crystal	symmetry	case	theory	remark	enthalpy of formation [eV atom⁻¹]
rhombohedral ordered In0.5Al1.5O3	R3	-	DFT (PBEsol)	doubtful: it includes the strain energy of another functional's geometry	-2.66
SnGeSTe	R3m	-	revTPSS	-	-0.27
chromium chloride (CrCl3)	-	2D sheet	DFT (PBE)	doubtful: it includes the strain energy of another functional's geometry	-1.18
MgZnB4C4	P2/m	-	SevenNet-0 (machine-learned potential)	-	-0.08
monoclinic W2Ta2Se7Te	Pm	-	optB88-vdW	-	-0.62
monoclinic intermetallic Fe4PtNi3	C2/m	-	PET-OMat-S (machine-learned potential)	-	-0.11
ZrTiMo2Si4	Pmm2	-	PET-OMat-S (machine-learned potential)	-	-0.34
Sn2TaGeO8	Pmm2	-	DFT (PBEsol)	-	-1.86